Simulation summary

Task: estimate the r2SCAN result for NiZr4S8 (C2/m).
Answer: computed E_gap 0.00 eV

Q: What does r2SCAN+rVV10 give for C20H12Cl2HgN2 (P2/c)?
A: The formation energy is 0.07 eV per atom.

Q: What does r2SCAN give for Y2Co5Ga2 (R-3m)?
A: The elastic constant C11 is 193 GPa, the elastic constant C12 is 91.0 GPa, the elastic constant C13 is 74.7 GPa, the elastic constant C33 is 225 GPa, the elastic constant C44 is 56.7 GPa and the elastic constant C14 is 13.4 GPa.

Task: estimate the r2SCAN+rVV10 result for Nb2Se3S (P3m1).
Answer: ħω_p 1.58 eV, Fermi velocity vF (rms) 2.22 ×10⁵ m/s, ρλ 53.8 ×10⁻¹⁶ Ω m², minimum plasma energy ħω_p 1.26 eV, largest principal plasma frequency 1.72 eV and ρλ product along the best axis 46.1 ×10⁻¹⁶ Ω m²